First-principles data

When V2CrRh9 [P4/mmm] is calculated with r2SCAN meta-GGA, the average volume per atom is 13.5 Å^3/atom.
When Ta6Mo5Ga [Immm] is calculated with r2SCAN meta-GGA, the average volume per atom is 16.6 Å^3/atom.
We ran r2SCAN meta-GGA on Co4Pt3 [I4/mmm] and found that its average volume per atom is 12.9 Å^3/atom.
When Ni4Rh4Ga [I4/mmm] is calculated with r2SCAN meta-GGA, the average volume per atom is 12.4 Å^3/atom.
We ran r2SCAN+U on Ba2Sr6MnTi7O24 [Cmm2] and found that its average volume per atom is 12.1 Å^3/atom.
We ran r2SCAN+rVV10 on stannite-type Cu2MnGeTe4 and found that its average volume per atom is 27.4 Å^3/atom.
When CsInThBr6 [P-31c] is calculated with r2SCAN+rVV10, the average volume per atom is 40.8 Å^3/atom.
When CaGe [Cmcm] is calculated with r2SCAN meta-GGA, the average volume per atom is 24.7 Å^3/atom.
We ran r2SCAN meta-GGA on Ca2GaRhO6 [P21/c] and found that its average volume per atom is 11.1 Å^3/atom.
When Ce2TiTaN5 [Cmc21] is calculated with r2SCAN meta-GGA, the average volume per atom is 12.9 Å^3/atom.
When Ti3Rh4Zn [P4/mmm] is calculated with r2SCAN meta-GGA, the average volume per atom is 14.3 Å^3/atom.
When Ti7Bi4 [C2/m] is calculated with r2SCAN meta-GGA, the average volume per atom is 21.4 Å^3/atom.
We ran r2SCAN+U on LiTlPuCl6 [P-31c] and found that its average volume per atom is 30.6 Å^3/atom.
We ran r2SCAN meta-GGA on LaMgAgAu [F-43m] and found that its average volume per atom is 23.2 Å^3/atom.
We ran r2SCAN meta-GGA on Sc6WBi2 [P-62m] and found that its average volume per atom is 23.8 Å^3/atom.
We ran r2SCAN meta-GGA on Ca4MgRu [C2/c] and found that its average volume per atom is 31.3 Å^3/atom.